DFT results

Task: estimate the r²SCAN result for NbNi3/Si (111).
Answer: interfacial energy σ -0.15 J m⁻²

Task: estimate the r2SCAN+rVV10 with HSE06 band edges result for the Ru (10-10)/single-layer h-BN junction.
Answer: electron injection barrier 2.332 eV and hole injection barrier 3.289 eV